Fe2IrAl3(110) surface (P4/mmm), 4.1 Å thick film
functional: PBEsol
remark: doubtful
electronic DOS in a window of about ±0.2 eV centered on the Fermi energy: 0.648 states/eV per atom